Simulation summary

* bare Ru(0001) versus methylated amorphous SiO2 (a model of SiOCH), with 2.8 Si-CH3 and 1.4 OH per nm², initial uptake of tricarbonyl(2,3-dimethylbutadiene)ruthenium after the inhibitor acetic acid (100 Pa; a full layer wherever it stays), precursor at 10 Pa: transition-state theory on rev-vdW-DF2//r²SCAN+rVV10 (no better than guessing on published processes) (remark: this method missed its lab check on sticking probabilities; first steps on ideal surfaces, not a film's selectivity; one patch of a glass that a learned potential made; the slab may have a lower form; this approach missed its lab check on selectivity; uptake on Ru(0001) is rough; uptake on SiOCH may be too high) log10 uptake rate on Ru(0001) minus log10 uptake rate on SiOCH at 150 °C -11.8, log10 uptake rate on Ru(0001) minus log10 uptake rate on SiOCH at 250 °C -9.8, log10 uptake rate on Ru(0001) minus log10 uptake rate on SiOCH at 350 °C -8.4